Calculated properties

tetragonal Ca2ScPd3As4 (P-4m2) | BEEF-vdW | density of states within about 0.4 eV of the Fermi energy: 0.370 states/eV per atom
triclinic Ti6CN2O3 (P-1), neutral C_N, 36-atom supercell | r²SCAN | density of states within about 0.4 eV of the Fermi energy: 0.402 states/eV per atom
tetragonal CrAu6In (P4/mmm), neutral Au_In, 32-atom supercell | HSE12s (remark: not the ground state) | density of states within about 0.4 eV of the Fermi energy: 0.285 states/eV per atom | spin polarization around the Fermi energy: 1.05 % | total magnetic moment per cell: 18.25 μB | maximum site-projected spin moment: 4.253 μB
tetragonal Pt9Sn2Sb (P4/mmm), Ir_Pt (site 2 of 4), substituted fraction x = 1/18 | r²SCAN | density of states within about 0.4 eV of the Fermi energy: 0.412 states/eV per atom
trigonal Ti2Se3 (P-31c), neutral Vac_Ti (site 2 of 3), 40-atom supercell | PBEsol | density of states within about 0.4 eV of the Fermi energy: 0.614 states/eV per atom
Y4SbBi3 (P2/c), neutral Bi vacancy (site 1 of 3), 32-atom cell | HSE06 (remark: doubtful: the average over energy may be far from the value at the Fermi level itself, and can even change the other way) | density of states within about 0.4 eV of the Fermi energy: 0.174 states/eV per atom
2H-niobium disulfide, Se_Nb, substituted fraction x = 1/8 | HSE06+D3(BJ) (remark: doubtful: the cells may differ in a second way, such as a distortion that only some of them made, so their differences needn't come from the stated change) | density of states within about 0.4 eV of the Fermi energy: 0.378 states/eV per atom
tetragonal VCo9Al2 (P4/mmm) | PBEsol | density of states within about 0.4 eV of the Fermi energy: 1.423 states/eV per atom | maximum site-projected spin moment: 1.283 μB
orthorhombic Ca2CuAu (Cmmm) | HSE06 | density of states within about 0.4 eV of the Fermi energy: 0.570 states/eV per atom | G_VRH: 17.83 GPa | Young's modulus (Voigt–Reuss–Hill average): 46.63 GPa | isotropic Poisson ratio (VRH): 0.307 | longitudinal wave velocity of the polycrystalline aggregate: 3.293 km/s | v_t (polycrystal): 1.736 km/s
tetragonal ZrFeNiSi2 (I-4m2) | r²SCAN-L | density of states within about 0.4 eV of the Fermi energy: 0.608 states/eV per atom
tetragonal Zr4NiGa (I422), neutral Ga_Ni, 24-atom supercell | PBEsol | density of states within about 0.4 eV of the Fermi energy: 1.107 states/eV per atom
orthorhombic Y3Sn4 (Cmcm) | SG4 | density of states within about 0.4 eV of the Fermi energy: 0.401 states/eV per atom
ScTe (P63/mmc), Sb substituting for Sc, 1 in 16 | optB88-vdW | density of states within about 0.4 eV of the Fermi energy: 0.731 states/eV per atom
tetragonal Sr5Si2As (I4/mcm) | HSE06 | density of states within about 0.4 eV of the Fermi energy: 0.252 states/eV per atom
In2AlAs2Sb (C2/m) | PBEsol | density of states within about 0.4 eV of the Fermi energy: 0.440 states/eV per atom
tetragonal PtPd3Au2 (P4/mmm), neutral Vac_Au, 24-atom supercell | r²SCAN+SOC | density of states within about 0.4 eV of the Fermi energy: 1.082 states/eV per atom